DFT (PBEsol) run on Zn5Ag3Al4 (space group Cm) finished: ΔHf = -0.02 eV/atom
r2SCAN+rVV10 run on rhombohedral ordered Al0.5In0.5S (space group R-3m) (remark: doubtful: it includes the strain energy of another functional's geometry) finished: ΔHf = -0.92 eV/atom
hybrid DFT (HSE06) run on tetragonal MgTaSb (space group P4/nmm) finished: ΔHf = -0.26 eV/atom
DFT (r2SCAN) run on orthorhombic TiVGe4 (space group F222) finished: ΔHf = -0.25 eV/atom
LAK run on tetragonal La2CuZnAl6 (space group P4mm) finished: ΔHf = -0.50 eV/atom
SevenNet-0 (machine-learned potential) run on monoclinic HfTi5Mo2Ga4 (space group C2/m) finished: ΔHf = -0.44 eV/atom
r2SCAN+D3(BJ) run on monoclinic TlSeS (space group P21/c) (remark: doubtful: it includes the strain energy of another functional's geometry) finished: ΔHf = -0.10 eV/atom
optB88-vdW run on tetragonal CaPtMnSi2 (space group I-4m2) finished: ΔHf = -0.68 eV/atom